First-principles data

We ran HSE06 on AlVO3 (R3c) and found that its calculated band-gap energy is 2.97 eV.

When LaCuZn (Pnma, No. 62) is calculated with r2SCAN, the net magnetic moment μ is 0.00 Bohr magnetons per atom.